First-principles data

compound & symmetry & theory & result \\
\hline
Ba2AgAu7 & P-4m2 & r²SCAN & Ba 5d PDOS at E$_F$ (states/eV/Ba atom) 0.29; Ag 4d PDOS at E$_F$ (states/eV/Ag atom) 0.030; Au 5d PDOS at E$_F$ (states/eV/Au atom) 0.053 \\
intermetallic Y$_3$Rh$_8$Zn & R3m & r²SCAN & Y 4d PDOS at E$_F$ (states/eV/Y atom) 0.40; Rh 4d PDOS at E$_F$ (states/eV/Rh atom) 0.75; Zn 3d PDOS at E$_F$ (states/eV/Zn atom) 0.004 \\
intermetallic Ta$_2$Ni$_2$Pt & P4/mbm & r²SCAN & Ta 5d PDOS at E$_F$ (states/eV/Ta atom) 0.70; Ni 3d PDOS at E$_F$ (states/eV/Ni atom) 0.36; Pt 5d PDOS at E$_F$ (states/eV/Pt atom) 0.22 \\
intermetallic Pd$_5$InBi$_2$ & I4/mmm & r²SCAN & Pd 4d PDOS at E$_F$ (states/eV/Pd atom) 0.24; In 5s PDOS at E$_F$ (states/eV/In atom) 0.11; In 5p PDOS at E$_F$ (states/eV/In atom) 0.23; Bi 6s PDOS at E$_F$ (states/eV/Bi atom) 0.040; Bi 6p PDOS at E$_F$ (states/eV/Bi atom) 0.37 \\
Ca2Ni5Cu5 & Pmmm & r²SCAN & Ca 3d PDOS at E$_F$ (states/eV/Ca atom) 0.098; Ni 3d PDOS at E$_F$ (states/eV/Ni atom) 0.73; Cu 3d PDOS at E$_F$ (states/eV/Cu atom) 0.10 \\
La$_2$Pd$_4$GaAs$_3$ (lanthanum palladium gallium arsenide) & P-4m2 & r²SCAN & As 4p PDOS at E$_F$ (states/eV/As atom) 0.39 \\
ordered Cu$_4$Se$_{1.5}$S$_{1.5}$ & R-3m & r²SCAN & Cu 3d PDOS at E$_F$ (states/eV/Cu atom) 0.20; Se 4p PDOS at E$_F$ (states/eV/Se atom) 0.40; S 3p PDOS at E$_F$ (states/eV/S atom) 0.20 \\
intermetallic TiNb$_6$Mo & Cmmm & r²SCAN & Ti 3d PDOS at E$_F$ (states/eV/Ti atom) 1.67; Nb 4d PDOS at E$_F$ (states/eV/Nb atom) 0.99; Mo 4d PDOS at E$_F$ (states/eV/Mo atom) 0.63 \\
intermetallic CuAgGa$_2$ & R3m & r²SCAN & Cu 3d PDOS at E$_F$ (states/eV/Cu atom) 0.11; Ag 4d PDOS at E$_F$ (states/eV/Ag atom) 0.063; Ga 4s PDOS at E$_F$ (states/eV/Ga atom) 0.12; Ga 4p PDOS at E$_F$ (states/eV/Ga atom) 0.31 \\
Cs$_3$NaTi$_2$Cl$_9$ (cesium sodium titanium chloride) & C2/m & r2SCAN+U+rVV10 & Ti 3d PDOS at E$_F$ (states/eV/Ti atom) 1.18; Cl 3p PDOS at E$_F$ (states/eV/Cl atom) 0.043 \\
Rb$_2$Ce$_2$ScS$_6$ (rubidium cerium scandium sulfide) & C2/m & r2SCAN+rVV10 & Ce 5d PDOS at E$_F$ (states/eV/Ce atom) 0.008; Ce 4f PDOS at E$_F$ (states/eV/Ce atom) 5.09; Sc 3d PDOS at E$_F$ (states/eV/Sc atom) 0.009; S 3p PDOS at E$_F$ (states/eV/S atom) 0.005 \\
CuHf$_4$N$_3$ (copper hafnium nitride) & R-3m & r²SCAN & Cu 3d PDOS at E$_F$ (states/eV/Cu atom) 0.053; Hf 5d PDOS at E$_F$ (states/eV/Hf atom) 0.35; N 2p PDOS at E$_F$ (states/eV/N atom) 0.090 \\
intermetallic SrSnBi & Cm & r2SCAN+rVV10 & Sr 4d PDOS at E$_F$ (states/eV/Sr atom) 0.14; Sn 5s PDOS at E$_F$ (states/eV/Sn atom) 0.012; Sn 5p PDOS at E$_F$ (states/eV/Sn atom) 0.28; Bi 6s PDOS at E$_F$ (states/eV/Bi atom) 0.016; Bi 6p PDOS at E$_F$ (states/eV/Bi atom) 0.22 \\
intermetallic La$_2$Pd$_2$In & Immm & r²SCAN & La 5d PDOS at E$_F$ (states/eV/La atom) 0.77; La 4f PDOS at E$_F$ (states/eV/La atom) 0.12; Pd 4d PDOS at E$_F$ (states/eV/Pd atom) 0.21; In 5s PDOS at E$_F$ (states/eV/In atom) 0.028; In 5p PDOS at E$_F$ (states/eV/In atom) 0.92 \\
intermetallic LaMgSnBi & Pmmm & r2SCAN+rVV10 & La 5d PDOS at E$_F$ (states/eV/La atom) 0.66; La 4f PDOS at E$_F$ (states/eV/La atom) 0.17; Sn 5s PDOS at E$_F$ (states/eV/Sn atom) 0.045; Sn 5p PDOS at E$_F$ (states/eV/Sn atom) 0.57; Bi 6s PDOS at E$_F$ (states/eV/Bi atom) 0.038; Bi 6p PDOS at E$_F$ (states/eV/Bi atom) 0.37 \\
Ba$_2$SrIn$_2$Sb$_4$ (barium strontium indium antimonide) & C2/m & r2SCAN+rVV10 & Ba 5d PDOS at E$_F$ (states/eV/Ba atom) 0.045; Sr 4d PDOS at E$_F$ (states/eV/Sr atom) 0.022; In 5s PDOS at E$_F$ (states/eV/In atom) 0.081; In 5p PDOS at E$_F$ (states/eV/In atom) 0.048; Sb 5s PDOS at E$_F$ (states/eV/Sb atom) 0.008; Sb 5p PDOS at E$_F$ (states/eV/Sb atom) 0.099 \\
CuZnCr$_4$Se$_8$ (copper zinc chromium selenide) & F-43m & r²SCAN & Cu 3d PDOS at E$_F$ (states/eV/Cu atom) 0.54; Zn 3d PDOS at E$_F$ (states/eV/Zn atom) 0.017; Cr 3d PDOS at E$_F$ (states/eV/Cr atom) 0.23; Se 4p PDOS at E$_F$ (states/eV/Se atom) 0.42 \\
BaCu2Zn & R-3m & r²SCAN & Ba 5d PDOS at E$_F$ (states/eV/Ba atom) 1.03; Cu 3d PDOS at E$_F$ (states/eV/Cu atom) 0.099; Zn 3d PDOS at E$_F$ (states/eV/Zn atom) 0.009 \\
intermetallic Ca$_3$Al$_{11}$ & Immm & r²SCAN & Ca 3d PDOS at E$_F$ (states/eV/Ca atom) 0.34; Al 3p PDOS at E$_F$ (states/eV/Al atom) 0.25 \\
Nb$_3$InC (niobium indium carbide) & Cmcm & r²SCAN & Nb 4d PDOS at E$_F$ (states/eV/Nb atom) 0.76; In 5s PDOS at E$_F$ (states/eV/In atom) 0.020; In 5p PDOS at E$_F$ (states/eV/In atom) 0.12; C 2p PDOS at E$_F$ (states/eV/C atom) 0.049 \\
intermetallic Mg$_2$HfNi$_9$ & R-3m & r²SCAN & Hf 5d PDOS at E$_F$ (states/eV/Hf atom) 0.54; Ni 3d PDOS at E$_F$ (states/eV/Ni atom) 0.76 \\
Zr2V3Mo & R-3m & r²SCAN & Zr 4d PDOS at E$_F$ (states/eV/Zr atom) 0.99; V 3d PDOS at E$_F$ (states/eV/V atom) 1.28; Mo 4d PDOS at E$_F$ (states/eV/Mo atom) 0.33 \\
intermetallic Ca$_6$MgAg$_5$ & P2/m & r²SCAN & Ca 3d PDOS at E$_F$ (states/eV/Ca atom) 0.92; Ag 4d PDOS at E$_F$ (states/eV/Ag atom) 0.033 \\
MnSbTe3 & Pnma & r2SCAN+rVV10 & Mn 3d PDOS at E$_F$ (states/eV/Mn atom) 0.19; Sb 5s PDOS at E$_F$ (states/eV/Sb atom) 0.031; Sb 5p PDOS at E$_F$ (states/eV/Sb atom) 0.084; Te 5s PDOS at E$_F$ (states/eV/Te atom) 0.008; Te 5p PDOS at E$_F$ (states/eV/Te atom) 0.31 \\